[HSE06 at r²SCAN's lattice] zinc-blende indium phosphide, antisite P on the In sublattice paired with interstitial H, charge +1, C3v symmetry, local vibrational mode: the 3rd highest of 9 found about its light atoms, 2-fold degenerate (remark: further local modes may be missing): harmonic wavenumber for a supercell of 64 lattice sites with single-k-point sampling = 399 cm^-1